Simulation summary

gas-phase oxidative addition of CH$_{3}$OH to Ir(acac) to form IrH(CH$_{3}$O)(acac), acac: acetylacetonate
functional: ωB97M-V//ωB97X-D3(BJ)
remark: this method missed its lab check on transition metals' reaction enthalpies
ΔH$_{rxn}$ at 298 K: -185.0 kJ/mol
Gibbs free energy of reaction at 100 °C and 1 bar: -124.5 kJ/mol
Gibbs free energy of reaction at 200 °C and 1 bar: -107.9 kJ/mol
Gibbs free energy of reaction at 300 °C and 1 bar: -91.6 kJ/mol
Gibbs free energy of reaction at 400 °C and 1 bar: -75.4 kJ/mol

the gas-phase reaction Al(MeCp)I2 → Al(MeCp)I + I
functional: r²SCAN+rVV10//PBE0-D3(BJ)
remark: not checked against measurements
enthalpy of reaction at 298 K: 301.0 kJ/mol

gas-phase reaction Rh(allyl)(CO)2 + NH3 → Rh(NH2)(CO)2 + propene
functional: ωB97M-V//PBE0-D3(BJ)
remark: not checked against measurements
enthalpy of reaction at 298 K: 117.5 kJ/mol
Gibbs free energy change of the reaction at 298 K and 1 bar: 106 kJ/mol
Gibbs free energy change of the reaction at 500 K and 1 bar: 98 kJ/mol
Gibbs free energy change of the reaction at 700 K and 1 bar: 89 kJ/mol

reaction of WOCl$_{4}$ with N$_{2}$H$_{4}$ to form WO(NH$_{2}$NH)Cl$_{3}$ and HCl in the gas phase
functional: PW6B95-D3(BJ)//ωB97X-D3(BJ)
remark: the same calculation in ωB97M-V missed its lab check on transition metals' reaction enthalpies
ΔH$_{rxn}$ at 298 K: -29.5 kJ/mol

bimolecular gas-phase addition step HCl + WO$_{2}$Cl$_{2}$ → WO(OH)Cl$_{3}$
functional: CCSD(T)//ωB97X-D3(BJ)
remark: not checked against measurements
ΔH$_{rxn}$ at 298 K: -20.1 kJ/mol

the gas-phase reaction SiH2Cl2 + H2O → SiH2Cl(OH) + HCl
functional: r²SCAN-D4//PBE0-D3(BJ)
enthalpy of reaction at 298 K: -8.4 kJ/mol

gas-phase reaction Al(N(CH3)2)(CH3)2 → AlH(CH3)2 + CH3NCH2
functional: RPBE//PBE0-D3(BJ)
remark: the same calculation in ωB97M-V missed its lab check
enthalpy of reaction at 298 K: 147.5 kJ/mol

the gas-phase reaction N2H4 → NH2NH + H
functional: ωB97M-V//PBE0-D3(BJ)
remark: not checked against measurements
enthalpy of reaction at 298 K: 339.6 kJ/mol

gas-phase protolysis Al(CH3CH(CH3)O)(CH3)2 + HCl → Al(CH3CH(CH3)O)(CH3)Cl + CH4
functional: PW6B95-D3(BJ)//ωB97X-D3(BJ)
ΔH$_{rxn}$ at 298 K: -172.2 kJ/mol

metathesis reaction PtF$_{6}$ + Al(CH$_{3}$)$_{3}$ → Pt(CH$_{3}$)F$_{5}$ + Al(CH$_{3}$)$_{2}$F in the gas phase
functional: CCSD(T)//ωB97X-D3(BJ)
remark: not checked against measurements; a large T1 diagnostic; a species has a lower, rearranged form; strong spin-orbit coupling is left out; a species is a high-lying triplet, not what would really form
ΔH$_{rxn}$ at 298 K: -309.2 kJ/mol

gas-phase reaction GeMe3(NHiPr) → GeMe3(NH2) + propene
functional: PBE0-D3(BJ)
remark: not checked against measurements
enthalpy of reaction at 298 K: 74.4 kJ/mol
ΔrS(298 K, 1 bar): 181 J/(mol K)

gas-phase reaction SbH2(vinyl) → SbH3 + C2H2
functional: CCSD(T)//PBE0-D3(BJ)
remark: not checked against measurements
enthalpy of reaction at 298 K: 144.3 kJ/mol

gas-phase reaction Hdmap → CH3N(CH3)CH2CHCH2 + H2O, Hdmap: 1-dimethylamino-2-propanol
functional: r²SCAN+rVV10//PBE0-D3(BJ)
remark: not checked against measurements
enthalpy of reaction at 298 K: 76.5 kJ/mol

the gas-phase reaction Ni(CH2CHCH2)2 → Ni(CH2CHCH2) + CH2CHCH2
functional: ωB97M-V//PBE0-D3(BJ) in PySCF
remark: not checked against measurements; unsure, as CCSD(T) disagrees
enthalpy of reaction at 298 K: 307.0 kJ/mol

the gas-phase reaction TiBr3 → TiBr2 + Br
functional: RPBE//PBE0-D3(BJ)
remark: not checked against measurements
enthalpy of reaction at 298 K: 369.3 kJ/mol

gas-phase reaction Ti(OiPr)4 + H2 → TiH(OiPr)3 + iPrOH
functional: ωB97M(2)//PBE0-D3(BJ)
remark: not checked against measurements
enthalpy of reaction at 298 K: 144.0 kJ/mol

gas-phase reaction Ge(NEtMe)4 + HF → GeF(NEtMe)3 + HNEtMe
functional: PBE0-D3(BJ)
remark: not checked against measurements
enthalpy of reaction at 298 K: -54.5 kJ/mol
ΔrS(298 K, 1 bar): 70 J/(mol K)

the gas-phase reaction Sc(iBu)3 → ScH(iBu)2 + Me2C=CH2
functional: PBE0-D3(BJ)
remark: not checked against measurements
enthalpy of reaction at 298 K: 110.3 kJ/mol
ΔrS(298 K, 1 bar): 168 J/(mol K)

gas-phase reaction V(OEt)4 → V(OH)(OEt)3 + C2H4
functional: PBE0-D3(BJ)
remark: not checked against measurements
enthalpy of reaction at 298 K: 79.2 kJ/mol
ΔrS(298 K, 1 bar): 165 J/(mol K)

gas-phase reaction Ir(thd)(CO)2 + H2 → IrH(CO)2 + Hthd, thd: 2,2,6,6-tetramethyl-3,5-heptanedionato
functional: CCSD(T)//PBE0-D3(BJ)
remark: not checked against measurements
enthalpy of reaction at 298 K: 193.7 kJ/mol

formation of Cu(SiH$_{2}$Cl) from CuCl and SiH$_{2}$ via gas-phase insertion
functional: ωB97M-V//ωB97X-D3(BJ)
remark: this method missed its lab check on transition metals' reaction enthalpies
ΔH$_{rxn}$ at 298 K: -246.3 kJ/mol
Gibbs free energy of reaction at 100 °C and 1 bar: -194.9 kJ/mol
Gibbs free energy of reaction at 200 °C and 1 bar: -181.0 kJ/mol
Gibbs free energy of reaction at 300 °C and 1 bar: -167.1 kJ/mol
Gibbs free energy of reaction at 400 °C and 1 bar: -153.3 kJ/mol

gas-phase reaction Si2H6 → 2 SiH3
functional: PBE0-D3(BJ)
remark: not checked against measurements
enthalpy of reaction at 298 K: 311.1 kJ/mol
entropy change of the reaction at 298 K and 1 bar: 160 J/(mol K)

gas-phase oxidative addition Ru(Me-amd)2(CO) + HCl → RuH(Me-amd)2Cl(CO), Me-amd: N,N'-dimethylacetamidinate
functional: ωB97M-V//ωB97X-D3(BJ)
remark: this method missed its lab check on transition metals' reaction enthalpies; a species has a lower, rearranged form
ΔH$_{rxn}$ at 298 K: -65.6 kJ/mol
Gibbs free energy of reaction at 100 °C and 1 bar: 2.4 kJ/mol
Gibbs free energy of reaction at 200 °C and 1 bar: 19.1 kJ/mol
Gibbs free energy of reaction at 300 °C and 1 bar: 35.4 kJ/mol
Gibbs free energy of reaction at 400 °C and 1 bar: 51.4 kJ/mol

gas-phase reaction WF6 + cyclo[CH2SiH2CH2SiH2] → W(CH2SiH2CH2SiH2F)F5, second reactant: a molecular model of a carbosilane ring of two Si; surface modeled: a low-k organosilicate
functional: ωB97M-V//ωB97X-D3(BJ)
remark: not checked against measurements
ΔH$_{rxn}$ at 298 K: -67.7 kJ/mol
Gibbs free energy of reaction at 100 °C and 1 bar: -16.7 kJ/mol
Gibbs free energy of reaction at 200 °C and 1 bar: -1.5 kJ/mol
Gibbs free energy of reaction at 300 °C and 1 bar: 13.8 kJ/mol
Gibbs free energy of reaction at 400 °C and 1 bar: 29.2 kJ/mol